ScNbZn4 (F-43m) | vdW-DF | N(E) within ~0.2 eV of EF 1.478 states/eV per atom
WInOBr4 (C2/m), under biaxial strain of -4.5% in the (100) plane, other dimensions fixed | optB88-vdW | N(E) within ~0.2 eV of EF 0.750 states/eV per atom
TiZnSn (P63/mmc) | LDA (VWN) | N(E) within ~0.2 eV of EF 1.016 states/eV per atom | spin polarization P close to the Fermi level 10.63 % | maximum atom-resolved spin moment 0.510 μ_B
BaCrS2 (P4/nmm), +1.5% (001) biaxial strain | WC | N(E) within ~0.2 eV of EF 0.137 states/eV per atom | spin polarization P close to the Fermi level 74.64 % | maximum atom-resolved spin moment 3.659 μ_B
Pd2Te3 (R-3m) | DFT-PBEsol | N(E) within ~0.2 eV of EF 0.382 states/eV per atom
TaNb4N5 (R-3m), P = 4.5 GPa | DFT-PBEsol | N(E) within ~0.2 eV of EF 0.450 states/eV per atom
NaGeO (I4/mmm) | MVS | N(E) within ~0.2 eV of EF 0.209 states/eV per atom
IrRh2Fe3Cu2 (Fmmm) | DFT (LDA) | N(E) within ~0.2 eV of EF 0.946 states/eV per atom | spin polarization P close to the Fermi level -17.96 % | maximum atom-resolved spin moment 2.845 μ_B
CaIr2In2 (I4/mmm) | DFT-PBEsol | N(E) within ~0.2 eV of EF 0.443 states/eV per atom
V2MoZrN4 (P-6m2) | DFT (LDA) | N(E) within ~0.2 eV of EF 0.613 states/eV per atom
Cs2RhCl4IBr (I4mm) | DFT-PBEsol | N(E) within ~0.2 eV of EF 0.988 states/eV per atom | spin polarization P close to the Fermi level -50.48 % | maximum atom-resolved spin moment 0.445 μ_B
h-TiAl2, P = 3 GPa | r²SCAN-L | N(E) within ~0.2 eV of EF 0.421 states/eV per atom